Calculated properties

Within DFT (r2SCAN), interstitial carbon diffusion in hexagonal ruthenium (space group P6$_{3}$/mmc) (highest-lying saddle-point configuration for carbon migration in the [001] direction, 3-fold coordinated by ruthenium) is found to have a shortest C-Ru distance of 1.84 Å, a distance of C from the nearest ideal Ru site of 1.56 Å and a length of C's hop of 2.13 Å.